Simulation summary

CuAg2In in I4/mmm by optB86b-vdW -> E_f 0.02 eV/atom
NaScCu2Cl6 in R-3 by DFT (PBEsol) -> one-third of the trace of the high-frequency dielectric tensor 4.055, directionally averaged long-wavelength refractive index 2.014